First-principles data

formula; case; functional; remark; q for E_VBM ≤ EF ≤ E_CBM in a-In3GaZn2O8 [e]
defect complex of an oxygen vacancy and an added fluorine atom near the a-HfO2/a-In3GaZn2O8 heterointerface; depth in a-In3GaZn2O8 = 1.2 Å, relative to interface 1; HSE06; "one site in one model; shallow levels aren't counted"; 1
missing O atom with 2 F atoms added, near the boundary of amorphous Al2O3 on amorphous In3GaZn2O8; depth in a-In3GaZn2O8 = 0.6 Å, relative to interface 2; HISS; "one site in one model; shallow levels aren't counted"; 0.00